{"formula": "gadolinium scandate (GdScO3)", "sg": "Pnma, no. 62", "case": "+3% uniaxial strain along [100], other dimensions held", "xc": "B1WC", "net spin moment [μB/atom]": 1.4}
{"formula": "CrGa2", "sg": "P6/mmm, no. 191", "xc": "OFR2", "net spin moment [μB/atom]": 1.0}
{"formula": "TiV", "sg": "P2_1/m, no. 11", "xc": "hybrid DFT (HSE06)", "calculated band gap Eg [eV]": 0.0}
{"formula": "MgNiScZn", "sg": "F-43m, no. 216", "xc": "DFT (r2SCAN)", "remark": "without LO-TO splitting", "highest optical phonon frequency at Γ [1/cm]": 282}
{"formula": "Ba2CdF6", "sg": "P-3m1, no. 164", "xc": "SevenNet-0+D3(BJ) (machine-learned potential)", "elastic stiffness c44 [GPa]": 35.68, "Poisson's ratio (Voigt–Reuss–Hill average)": 0.318, "isotropic aggregate VP [km/s]": 4.236, "transverse elastic wave velocity in the polycrystal [km/s]": 2.188, "Debye temperature derived from elastic moduli [K]": 287.3}
{"formula": "Nb3Mo3RuIr", "sg": "Pmm2", "xc": "DFT (r2SCAN)", "calculated band gap Eg [eV]": 0.0}
{"formula": "N6NbTaZn4", "sg": "Cm, no. 8", "xc": "DFT-PBEsol", "isotropic aggregate VP [km/s]": 5.755, "transverse elastic wave velocity in the polycrystal [km/s]": 2.811, "Debye temperature derived from elastic moduli [K]": 406.0}
{"formula": "ZrCuIn", "sg": "P63/mmc", "xc": "DFT-PBEsol", "remark": "without LO-TO splitting", "highest optical phonon frequency at Γ [1/cm]": 214}
{"formula": "ZnSiN2", "sg": "R3m", "case": "-1.5% biaxial strain in the (10-10) plane, other dimensions held", "xc": "BLYP+D3(BJ)", "calculated minimum direct band gap [eV]": 0.957}
{"formula": "AlB2", "sg": "P6/mmm", "case": "+0.5% uniaxial strain along [0001]", "xc": "DFT-PBEsol", "lowest optical phonon frequency at Γ (imaginary shown as negative) [1/cm]": 295.2}
{"formula": "Na2PdS2", "sg": "Cmc2_1, no. 36", "xc": "DFT (LDA)", "harmonic mean of the directional hole effective masses [m₀]": 1.617}
{"formula": "Cu2MgSSeSiTe2", "sg": "Cm, no. 8", "xc": "DFT-PBEsol", "transverse elastic wave velocity in the polycrystal [km/s]": 2.169, "Debye temperature derived from elastic moduli [K]": 253.8}
{"formula": "YAg2Ga2", "sg": "Fmmm", "xc": "MACE-MPA-0 (machine-learned potential)", "V/N [Å3/atom]": 20}
{"formula": "AuLaSi", "sg": "Pmma, no. 51", "xc": "PET-OMAD-S (machine-learned potential)", "V/N [Å3/atom]": 22}
{"formula": "Al2CuNi", "sg": "P-6m2, no. 187", "xc": "DFT-PBEsol", "resistivity ρ at 300 K [μΩ-cm]": 8}
{"formula": "AlCuGa2La", "sg": "Imm2, no. 44", "case": "on the lattice of LaPtGa2Al", "xc": "DFT-PBEsol", "resistivity ρ at 300 K [μΩ-cm]": 19}